1. 1L In2S2Se (α-In2Se3 prototype, bottom→top S-In-Se-In-S), uniform polarization reversal at fixed lattice, starting with the fourfold metal below and sixfold above, s is the path length over all atoms: r²SCAN+rVV10 (remark: not checked against measurements) height of the middle anion above the metals' mean at s = 0.3 Å 0.38 Å, height of the middle anion above the metals' mean at s = 0.61 Å 0.36 Å, height of the middle anion above the metals' mean at s = 0.97 Å 0.31 Å, height of the middle anion above the metals' mean at s = 1.24 Å 0.26 Å, height of the middle anion above the metals' mean at s = 1.56 Å 0.20 Å, height of the middle anion above the metals' mean at s = 1.88 Å 0.12 Å